DFT results

At the DFT-r2SCAN level, MoSi2 (C11b), (114)[1-10] symmetric tilt GB, Cu on Si site (Γ = 1/0.81 atoms/nm²) (remark: not checked against measurements) shows a solute binding energy at the most stable site relative to a substitutional site in bulk MoSi2, negative if bound of -1.32 eV.
At the DFT-r2SCAN level, P substituting for Mo at the coincidence interface of tetragonal MoSi2(110) with β-Si3N4(0001) (substitutional solute on the Mo sublattice at 1.0 Å from the interfacial plane, 0.53 nm² per solute, 3:1 supercell matching, rotation 29.9°, in-plane strain in Si3N4 of 3.1% and 2.8%) (remark: not checked against measurements; an idealized interface, with no sites tried inside the Si3N4) shows a solute segregation energy, referenced to a substitutional site in bulk MoSi2 (negative values favour segregation) of -4.73 eV.
According to DFT-r2SCAN, the P-for-Mo substitution at the coincidence interface of Si-terminated 3C-SiC(111) on tetragonal MoSi2(110) (solute occupying the most open Mo site, one per 0.71 nm², surface cells matched 4:9, rotated by 0.1°, SiC strained -2% and -2.3%) (remark: not checked against measurements; an idealized interface, with no sites tried inside the SiC) has a solute segregation energy, referenced to a substitutional site in bulk MoSi2 (negative values favour segregation) of -3.48 eV.
At the DFT-r2SCAN level, B substituting for Si at the coincidence interface of tetragonal MoSi2(110) with Ru(0001) (substituting on the most open Si site, one solute atom per 1.24 nm², matched at 7:19 surface cells, rotated by 4.2°, Ru strained by 1.6% and 1.3%) (remark: not checked against measurements; an idealized interface, with no sites tried inside the Ru) shows a solute segregation energy, referenced to a substitutional site in bulk MoSi2 (negative values favour segregation) of 0.23 eV.
According to DFT-r2SCAN, Mn substituting for Si at the coincidence interface of tetragonal MoSi2(110) with Ti-terminated TiN(111) (substitutional solute on the Si sublattice at 3.4 Å from the interfacial plane, 0.71 nm² per solute, 4:9 supercell matching, rotation 0.1°, in-plane strain in TiN of 0.9% and 0.6%) (remark: not checked against measurements; an idealized interface, with no sites tried inside the TiN) has a solute segregation energy, referenced to a substitutional site in bulk MoSi2 (negative values favour segregation) of 0.07 eV.
According to DFT-PBEsol, substitutional As on an Si site at the coincidence interface between tetragonal MoSi2(110) and O-terminated α-quartz SiO2(0001) (solute coverage 1 atom per 1.59 nm², 9:7 coincidence cell, 19° rotation, SiO2 strained 4.4% and 4%) (remark: not checked against measurements; an idealized interface, with no sites tried inside the SiO2; the partner has distorted) has a solute binding energy at the most stable site relative to a substitutional site in bulk MoSi2, negative if bound of -0.90 eV.
According to DFT-r2SCAN, Cl substituting for Si at the coincidence interface of tetragonal MoSi2(110) with N-terminated wurtzite AlN(000-1) (most compressed Si site substituted (one solute per 0.71 nm²), 4:9 commensurate cells, misorientation 0.1°, AlN strains -2.8% and -3.1%) (remark: not checked against measurements; an idealized interface, with no sites tried inside the AlN) has a solute segregation energy, referenced to a substitutional site in bulk MoSi2 (negative values favour segregation) of -1.33 eV.